Simulation summary

r2SCAN with HSE06 band edges run on ordered ZnSn0.5Si0.5As2 in I-4, No. 82, Sn on the Zn site (SnZn), Wyckoff 2a (0, 0, 0), at the chemical potential limit that most favors the defect finished: defect formation energy with E_F halfway between the VBM and CBM = 0.96 eV